Crystal, Symmetry, Case, Method, Remark, Substitution energy [eV]
CsH₂I, "Pmmn, orthorhombic", "substitutional Te impurity at the I site, 1 out of 8", SevenNet-0+D3(BJ) (machine-learned potential), -, 2.53
Au5Ag4, I4/mmm, "Hg substituting for Au (next to 4 Ag and 8 Au), 1 in 15", vdW-DF3-opt2, doubtful: it includes the strain energy of another functional's geometry, 0.30
lakargiite (calcium zirconate), -, "substitutional Si impurity at the O site (3-fold site), 1 out of 24", MACE-MPA-0 (machine-learned potential), -, 10.03
InGaNAs, "P3m1, trigonal", "substitutional Pb impurity at the In site, 1 out of 9", GGA-PBEsol, -, 1.09
Co₅NiS₈, "F-43m, cubic", "substitutional Au impurity at the Ni site, 1 out of 4", r²SCAN, -, 1.27
Zn₂In₃AlO₈, "R-3m, rhombohedral", "substitutional Sn impurity at the In site, 1 out of 6", r2SCAN+rVV10, doubtful: it includes the strain energy of another functional's geometry, 1.18
Pt2CuAl2, P4/mbm, "Au substituting for Pt, 1 in 12", DFT-LDA, doubtful: it includes the strain energy of another functional's geometry, 1.35
rock salt zirconium carbide, "Fm-3m, cubic", "substitutional Sb impurity at the Zr site, 1 out of 16", OFR2, -, 6.45
MgMo2Si2, P4/mbm, "W substituting for Mo, 1 in 12", DFT-LDA, doubtful: it includes the strain energy of another functional's geometry, 0.63
Cu₃BiO₄, "Pm-3n, cubic", "substitutional Cl impurity at the O site, 1 out of 16", HSE, doubtful: it includes the strain energy of another functional's geometry, 0.98
Sr₂NiGe, "R3m, rhombohedral", "substitutional Zn impurity at the Ge site, 1 out of 7", DFT-LDA, doubtful: it includes the strain energy of another functional's geometry, 1.17
Ir₂CuZn₅, "I4/mmm, tetragonal", "substitutional Pd impurity at the Ir site, 1 out of 8", vdW-DF-C09, doubtful: it includes the strain energy of another functional's geometry, -0.45
Pb₅SnS₅Se, "P3m1, trigonal", "substitutional Te impurity at the Se site, 1 out of 4", MACE-MPA-0 (machine-learned potential), -, 0.45
Cd2Zn2S3Se, Fmm2, "Te substituting for S (site 2 of 2), 1 in 12", DFT-LDA, doubtful: it includes the strain energy of another functional's geometry, 1.14
PdBiSe, "P2₁3, cubic", "substitutional Pt impurity at the Pd site, 1 out of 8", GGA-PBEsol, -, 0.07
NbNi₉Si₂, "P4/mmm, tetragonal", "substitutional Sb impurity at the Si site, 1 out of 8", BLYP, doubtful: it includes the strain energy of another functional's geometry, 1.98